Computed values

Q: What does DFT-r2SCAN give for Cu5C2S (space group P1)?
A: The density is 6.19 g/cm³, the decomposition energy (negative if stable) is 59 meV per atom and the electronic DOS g(E_F) is 0.14 per eV per atom.

Q: What does r²SCAN+rVV10 give for YRu3P4 (space group P-1) (no spin)?
A: The heat of formation is -0.88 eV/atom.

Q: What does DFT-r2SCAN give for Au2RuO5 (space group Imma)?
A: The maximum local magnetic moment is 0.56 μ_B, the μ_0M is 0.00 T, the absolute spin polarisation at the Fermi level is 0.00 % and the energy change from FM to the most stable non-FM ordering is -43 meV per magnetic atom.

When ZrO2 (phase not stated) is measured, the formation enthalpy is -1100 kJ/mol (293 K).
Task: estimate the r²SCAN+rVV10 result for tetragonal ZrO2.
Answer: heat of formation -3.78 eV/atom

Task: estimate the r²SCAN+rVV10 result for NaZnSb (space group P4/nmm).
Answer: B_0 36 GPa

Q: What does r²SCAN, by a search for non-collinear orders give for Sr2FeRuO6 (space group Fm-3m)?
A: The total magnetic moment allowing for noncollinear order is 0.00 μB per formula unit.

Q: What does DFT-HSE06 give for Zn3Fe2GeS8 (space group Aem2)?
A: The calculated band gap is 1.83 eV.

Q: What does DFT-r2SCAN give for BeMnF6 (space group C2)?
A: The heat of formation is -2.92 eV/atom.

Task: estimate the DFT-r2SCAN result for CrB-type NiB.
Answer: B_0 278 GPa

Q: What does DFT-r2SCAN give for La2NbAg (space group P4/nmm) (remark: the magnetic order is undecided)?
A: The net spin moment is 0.34 μB/atom.

Task: estimate the DFT-HSE06 result for ScOsO4 (space group I41md).
Answer: calculated smallest direct gap 1.65 eV and bandgap calculated with spin–orbit coupling (SOC) 1.54 eV

Task: estimate the PBEsol+DMFT at 600 K with a fixed double counting result for NbMn6AlC2 (space group Fm-3m) (double counting: fixed, bands: pbesol, kelvin: 600).
Answer: proportion of states on the magnetic ions at the poorer edge of the DMFT band gap, defined as 0 if the gap is absent or set by a broad band 0.00 %